We ran DFT-r2SCAN on La$_{2}$TiO$_{5}$ [No. 62] ((010) in-plane biaxial strain of +2%) and found that its first-shell Ti bond distance (max.) is 2.010 Å and its strain along the (010) plane normal is -1.637 %. We ran r2SCAN+rVV10 on SiC$_{11}$ [No. 187] and found that its calculated electronic band gap is 0.00 eV. We ran DFT-r2SCAN on YScGa$_{6}$N$_{8}$ [No. 12] (remark: doubtful: the gap is so narrow that the bands may be inverted) and found that its electron effective mass is 0.19 m_0. We ran PBE+D3(BJ) on zinc metagermanate [No. 160] and found that its volumetric mass density is 5.204 g/cm3, its average distance from each atom to its closest neighbor is 1.932 Å, its a is 3.106 Å, its unit-cell edge length c is 21.31 Å and its Ge-site bond length averaged over the 6 nearest neighbours is 2.011 Å. When Ag$_{5}$AuSn$_{2}$ [No. 25] is calculated with DFT-PBE, the E$_{form}$ is -0.04 eV atom⁻¹. We ran DFT-PBE on a free-standing 2D crystal of Bi$_{2}$SeTe$_{2}$ (remark: doubtful) and found that its ionization potential (IP) is 5.90 eV. When PbHfCSe [P3m1] is calculated with DFT (LDA), the E$_{form}$ is 0.06 eV atom⁻¹. We ran HSEsol on YFeO3 [P63/mmc] (spins ferromagnetic) and found that its maximum atom-resolved spin moment is 4.214 μ_B.